DFT results

HSEsol run on (110) Y2ZrAs3 surface (space group I4/mmm, tetragonal), film 8.4 angstroms in thickness finished: electronic density of states near the Fermi level (within about 0.2 eV) = 0.235 states/eV per atom